Formula	System	Functional	Remark	Result
amorphous oxide with a metal composition of In:Ga:Zn = 1:2:1	O atom (bonded to 3 Ga; 2.62 Å from the defect) at an O vacancy (charge +2; the missing O was bonded to 1 In, 1 Ga and 1 Zn; nearest metals Zn at 2.5 Å, In at 2.8 Å, Ga at 2.9 Å, Ga at 3.2 Å and Zn at 3.3 Å)	DFT-r2SCAN	such values missed their lab check; a learned potential made the glass; the sign means little, as η is near 1	NQCC C_Q for ¹⁷O 5.72 MHz; quadrupolar asymmetry parameter ηQ 0.97
amorphous oxide with a metal composition of In:Ga:Zn = 2:1:1	O atom (bonded to 3 In and 1 Zn; 3.18 Å from the defect) at an O vacancy with one H 2.1 Å away (charge -1; as H on metal; the missing O was bonded to 2 Ga and 1 Zn; the metals nearest to the vacant site are Ga at 1.6 Å, Zn at 1.9 Å, Ga at 1.9 Å, Ga at 2.7 Å and Zn at 3.4 Å)	DFT-r2SCAN	such values missed their lab check; a learned potential made the glass; it may ionize in a larger cell; metals trap two of the electrons, and in HSE06 such forms are almost never as stable as charge +1	NQCC C_Q for ¹⁷O -2.82 MHz; quadrupolar asymmetry parameter ηQ 0.35
amorphous InZnO_x (In/Zn = 5/1)	O atom (bonded to 3 In and 1 Zn; 2.69 Å from the defect) at interstitial H (charge -1; as a hydroxyl; nearest metals In at 2.6 Å, In at 3.0 Å, In at 3.0 Å, In at 3.3 Å and In at 3.3 Å)	LAK on r2SCAN geometries	such values missed their lab check; a learned potential made the glass; the structure isn't a minimum in HSE06; it may ionize in a larger cell; metals trap two of the electrons, and in HSE06 such forms are almost never as stable as charge +1; includes a lasting rearrangement of the glass	NQCC C_Q for ¹⁷O -1.83 MHz
amorphous In-Ga-Zn oxide (In:Ga:Zn = 2:3:1)	O atom (bonded to 1 In and 2 Ga; 2.71 Å from the defect) at interstitial H (charge +1; as a hydroxyl; nearest metals Ga at 2.4 Å, Ga at 2.6 Å, In at 2.7 Å, Ga at 2.8 Å and Ga at 3.0 Å)	HSE06 on r2SCAN geometries	such values missed their lab check; a learned potential made the glass	NQCC C_Q for ¹⁷O 4.15 MHz
amorphous oxide with a metal composition of In:Ga:Zn = 1:3:2	O atom (bonded to 1 In, 1 Ga and 2 Zn; 2.90 Å from the defect) at an O vacancy (charge +2; the missing O was bonded to 1 In, 2 Ga and 1 Zn; nearest metals In at 2.1 Å, Zn at 2.3 Å, Ga at 2.4 Å, Ga at 2.4 Å and In at 2.8 Å)	DFT-r2SCAN	such values missed their lab check; a learned potential made the glass	NQCC C_Q for ¹⁷O -2.10 MHz; quadrupolar asymmetry parameter ηQ 0.75
amorphous InGaO_x (In/Ga = 1/5)	O atom (bonded to 1 In and 3 Ga at 1.92 to 2.17 Å), defect-free, quenched sample 7	HSE06 on r2SCAN geometries	such values missed their lab check; a learned potential made the glass	NQCC C_Q for ¹⁷O 3.35 MHz
amorphous oxide with a metal composition of In:Ga:Zn = 3:1:1	O atom (bonded to 3 In and 1 Zn; 2.92 Å from the defect) at interstitial H (charge -1; as H on metal; nearest metals In at 1.9 Å, In at 2.2 Å, Ga at 2.8 Å, Zn at 2.9 Å and In at 2.9 Å)	LAK on r2SCAN geometries	such values missed their lab check; a learned potential made the glass; usually not the lowest form at this charge	NQCC C_Q for ¹⁷O -2.13 MHz
amorphous InZnO_x (In/Zn = 1/3)	O atom (bonded to 2 In and 2 Zn at 2.01 to 2.28 Å), defect-free, quenched sample 5	DFT-r2SCAN	such values missed their lab check; a learned potential made the glass	NQCC C_Q for ¹⁷O -1.56 MHz; quadrupolar asymmetry parameter ηQ 0.80
amorphous InZnO_x (In/Zn = 1/5)	O atom (bonded to 4 Zn; 3.27 Å from the defect) at interstitial H (charge -1; as a hydroxyl; nearest metals Zn at 2.4 Å, Zn at 2.5 Å, Zn at 2.7 Å, Zn at 2.8 Å and In at 2.8 Å)	LAK on r2SCAN geometries	such values missed their lab check; a learned potential made the glass; it may ionize in a larger cell; metals trap two of the electrons, and in HSE06 such forms are almost never as stable as charge +1; includes a lasting rearrangement of the glass	NQCC C_Q for ¹⁷O 2.35 MHz
amorphous InGaO_x (In/Ga = 1/2)	O atom (bonded to 3 In and 1 Ga; 3.63 Å from the defect) at interstitial H (charge -1; as a hydroxyl; nearest metals Ga at 2.4 Å, Ga at 2.6 Å, In at 2.6 Å, Ga at 2.7 Å and In at 3.0 Å)	HSE06 on r2SCAN geometries	such values missed their lab check; a learned potential made the glass; metals trap two of the electrons, and in HSE06 such forms are almost never as stable as charge +1	NQCC C_Q for ¹⁷O -2.58 MHz
amorphous oxide with a metal composition of In:Ga:Zn = 2:1:2	O atom (bonded to 2 In and 1 Ga; 3.44 Å from the defect) at interstitial H (charge -1; as a hydroxyl; nearest metals Ga at 2.3 Å, Ga at 2.5 Å, Ga at 2.6 Å, Zn at 2.6 Å and In at 2.6 Å)	LAK on r2SCAN geometries	such values missed their lab check; a learned potential made the glass; metals trap two of the electrons, and in HSE06 such forms are almost never as stable as charge +1; includes a lasting rearrangement of the glass	NQCC C_Q for ¹⁷O 4.61 MHz
amorphous oxide with a metal composition of In:Ga:Zn = 3:2:1	O atom (bonded to 2 In, 1 Ga and 1 Zn at 1.99 to 2.30 Å), defect-free, quenched sample 3	DFT-r2SCAN	such values missed their lab check; a learned potential made the glass	NQCC C_Q for ¹⁷O 2.55 MHz; quadrupolar asymmetry parameter ηQ 0.59
amorphous GaZnO_x (Ga/Zn = 1/5)	O atom (bonded to 4 Zn; 3.16 Å from the defect) at an O vacancy holding two H (charge +2; as one H on metal and a hydroxyl; the missing O was bonded to 4 Zn; nearest metals Zn at 1.9 Å, Zn at 2.0 Å, Zn at 2.4 Å, Zn at 2.7 Å and Zn at 3.5 Å)	DFT-r2SCAN	such values missed their lab check; a learned potential made the glass	NQCC C_Q for ¹⁷O 2.02 MHz; quadrupolar asymmetry parameter ηQ 0.23
amorphous In-Ga-Zn oxide (In:Ga:Zn = 1:4:1)	O atom (bonded to 2 In and 1 Ga; 3.52 Å from the defect) at an O vacancy holding one H (charge -1; as H on metal; the missing O was bonded to 1 In and 2 Ga; nearest metals Ga at 1.8 Å, Ga at 2.0 Å, In at 2.5 Å, Zn at 3.3 Å and Ga at 3.4 Å)	LAK on r2SCAN geometries	such values missed their lab check; a learned potential made the glass; it may ionize in a larger cell; metals trap two of the electrons, and in HSE06 such forms are almost never as stable as charge +1	NQCC C_Q for ¹⁷O 4.58 MHz
amorphous In2O3	O atom (bonded to 4 In; 3.54 Å from the defect) at an O vacancy (charge 0; the missing O was bonded to 3 In; nearest metals In at 1.8 Å, In at 2.0 Å, In at 2.6 Å, In at 3.5 Å and In at 3.8 Å)	HSE06 on r2SCAN geometries	such values missed their lab check; a learned potential made the glass; the structure isn't a minimum in HSE06	NQCC C_Q for ¹⁷O 2.75 MHz
amorphous Ga2O3	O atom (bonded to 3 Ga; 2.82 Å from the defect) at an O vacancy holding one H (charge +1; as H on metal; the missing O was bonded to 3 Ga; nearest metals Ga at 1.7 Å, Ga at 1.9 Å, Ga at 2.8 Å, Ga at 2.9 Å and Ga at 3.2 Å)	HSE06 on r2SCAN geometries	such values missed their lab check; a learned potential made the glass	NQCC C_Q for ¹⁷O 4.24 MHz